Compound  Case  Theory  Remark  Electric quadrupole interaction constant C_Q(⁶⁷Zn) [MHz]  Electric-field-gradient (EFG) asymmetry η
InGaZnO4 (amorphous, low density, 4.75 g/cm³)  Zn atom (neighbours O at 1.89, 1.91, 2.04 and 2.12 Å; nearest metal Ga at 3.05 Å; 2.32 Å from the defect) at interstitial H (charge +1; as a hydroxyl; nearest metals Zn at 2.3 Å, Zn at 2.4 Å, In at 2.6 Å, Zn at 2.7 Å and Ga at 2.9 Å)  LAK on r2SCAN geometries  such values missed their lab check; a learned potential made the glass  29.8  0.46